Simulation summary

monoclinic Li2NiCuO4 [No. 10], Pt substituting for Ni, on 1 of 4 sublattice sites
functional: DFT (r2SCAN)
density of states within about 0.4 eV of the Fermi level: 0.167 states/eV per atom

tetragonal ZrNi2Si2 [No. 139], Ga substituting for Ni, on 1 of 10 sublattice sites
functional: DFT-PBEsol
density of states within about 0.4 eV of the Fermi level: 0.478 states/eV per atom

tetragonal La2Nb2O5S2 [No. 139], N substituting for O (4-fold site), 10% N doping
functional: WC
density of states within about 0.4 eV of the Fermi level: 0.324 states/eV per atom

rhombohedral LaHf2Zn9 [No. 166]
functional: r2SCAN+D3(BJ)-ATM
density of states within about 0.4 eV of the Fermi level: 0.616 states/eV per atom

rhombohedral Ti5Ta3C4 [No. 160]
functional: DFT-PBEsol
remark: doubtful: the average over energy may be far from the value at the Fermi level itself, and can even change the other way
density of states within about 0.4 eV of the Fermi level: 0.647 states/eV per atom

MAX-phase niobium gallium carbide, Sc substituting for Nb, on 1 of 16 sublattice sites
functional: hybrid DFT (HSE06)
density of states within about 0.4 eV of the Fermi level: 0.313 states/eV per atom

tetragonal Sc2SbTe [No. 123]
functional: DFT-PBEsol
remark: doubtful
density of states within about 0.4 eV of the Fermi level: 0.479 states/eV per atom

tetragonal TiNb2Al2 [No. 127], neutral H in an interstitial position, periodic cell with 30 atoms
functional: AM05
density of states within about 0.4 eV of the Fermi level: 0.694 states/eV per atom